First-principles data

a-InGaZnO$_4$ (low density, 4.75 g/cc), In atom (bonded to 5 O; 3.15 Å from the defect) at an O vacancy holding two H (charge 0; as two H on metals; the missing O was bonded to 2 In, 1 Ga and 1 Zn; nearest metals Zn at 2.0 Å, Ga at 2.4 Å, In at 2.5 Å, In at 2.5 Å and Ga at 3.3 Å); r2SCAN (remark: not checked against measurements; a learned potential made the glass; with the core hole its sign may differ); initial-state In 1s binding-energy shift (relative to its element's mean in the defect-free film) -0.46 eV; initial-state In 1s binding-energy shift (relative to the same atom without the defect) -0.02 eV